First-principles data

An H atom (of a hydroxyl; nearest O at 0.971 and 2.42 Å; its O has In at 2.22 Å (which has 5 O), Ga at 2.22 Å (6 O), In at 2.43 Å (6 O)) at interstitial H (charge +1; as a hydroxyl; nearest metals In at 2.6 Å, Ga at 2.6 Å, In at 2.7 Å, In at 2.8 Å and In at 3.5 Å) in amorphous In-Ga oxide (In:Ga = 2:1) was studied in r²SCAN (remark: such values missed their lab check, which had only other elements; a learned potential made the glass), where its nuclear quadrupole coupling constant C_Q of ²H equals 0.287 MHz and its electric field gradient asymmetry parameter equals 0.01.
An H atom (neighbours Zn at 1.70 Å (which has 3 O), Ga at 1.72 Å (4 O); nearest O at 2.50 and 2.55 Å) at interstitial H (charge -1; as H on metal; nearest metals Zn at 1.7 Å, Ga at 1.7 Å, Ga at 2.7 Å, Zn at 2.8 Å and Zn at 3.1 Å) in amorphous gallium zinc oxide with an atomic Ga:Zn ratio of 1:2 was studied in HSE06 on r2SCAN geometries (remark: such values missed their lab check, which had only other elements; a learned potential made the glass; usually not the lowest form at this charge), where its nuclear quadrupole coupling constant C_Q of ²H equals 0.068 MHz and its electric field gradient asymmetry parameter equals 0.26.